DFT results

| Formula | Symmetry | Case | Method | Result |
|---|---|---|---|---|
| dihafnium nitride | Pnnm, #58 | - | GGA-PBEsol | density of states within about 0.2 eV of the Fermi energy 0.434 states/eV per atom |
| Na3HF2 | P-3m1, #164 | - | GGA-PBEsol | formation enthalpy -1.88 eV/atom |
| ordered Cs0.5K0.5LiTe | P4mm, #99 | - | MACE-MPA-0 (machine-learned potential) | Voigt–Reuss–Hill shear modulus 10.24 GPa; Hill-averaged Young's modulus 24.99 GPa; C11 38.19 GPa; C12 8.85 GPa; C13 9.58 GPa; C33 14.86 GPa |
| AuPd3 | I4/mmm, #139 | at 2 GPa | HSE | volume 15.4 Å^3/atom |
| ordered In0.2Ga0.4Al0.4P | Cm, #8 | - | GGA-PBEsol | bulk modulus K 82 GPa |
| RhLa2Se | R-3m, #166 | - | GGA-PBEsol | electrical resistivity at 300 K 30.2 μΩ cm |
| Ti2HfC3 | P3m1, #156 | - | MACE-MPA-0 (machine-learned potential) | formation enthalpy -0.24 eV/atom |
| PbSnPt2 | P-6m2, #187 | - | r²SCAN | volume 21.2 Å^3/atom |